Calculated properties

Q: What does PBE give for LiCrVCl6 (Fdd2)?
A: The heat of formation is -1.34 eV atom⁻¹.

Q: What does r²SCAN+D4 give for SbPO4 (I4_1)?
A: The heat of formation is -1.95 eV atom⁻¹.

Task: estimate the r²SCAN+U result for WIBr2 (Cc).
Answer: heat of formation -0.45 eV atom⁻¹

Task: estimate the r²SCAN result for LiV2Cl6 (Pnn2).
Answer: heat of formation -1.77 eV atom⁻¹

Q: What does r²SCAN give for Fe3Rh (P4/mmm)?
A: The heat of formation is -0.17 eV atom⁻¹.

Q: What does PBE give for CaNiGa2 (Cmcm)?
A: The heat of formation is -0.50 eV atom⁻¹.

Q: What does r²SCAN+rVV10 give for Cu2AlPSe4 (I-4)?
A: The heat of formation is -0.26 eV atom⁻¹.

Q: What does PBE give for monoclinic TiO?
A: The heat of formation is -2.51 eV atom⁻¹.
As measured, it has a formation enthalpy of -542.66 kJ/mol, or -2.8121 eV/atom (alpha).

Task: estimate the vdW-DF-cx result for 1T-PdTe2.
Answer: heat of formation -0.34 eV atom⁻¹
Experiment gives PdTe2 (P-3m1) a formation enthalpy of -75.75 kJ/mol (298.15 K, solution calorimetry).

Q: What does r²SCAN+rVV10 give for Y2PtAs (Cmcm)?
A: The heat of formation is -1.48 eV atom⁻¹.

Q: What does r²SCAN give for Cu3SiTe3 (R-3)?
A: The heat of formation is -0.03 eV atom⁻¹.

Q: What does r²SCAN give for Lu5Hf2Bi5 (P4/mmm)?
A: The heat of formation is -0.67 eV atom⁻¹.

Task: estimate the PBE result for ScFeC (P-62m).
Answer: heat of formation -0.23 eV atom⁻¹

Task: estimate the r²SCAN result for CaReF6 (Fm-3m).
Answer: heat of formation -3.06 eV atom⁻¹

Q: What does r²SCAN give for Zr3H2 (Immm)?
A: The heat of formation is -0.33 eV atom⁻¹.

Task: estimate the r²SCAN+rVV10 result for AgHg4O4F (C2/c).
Answer: heat of formation -0.58 eV atom⁻¹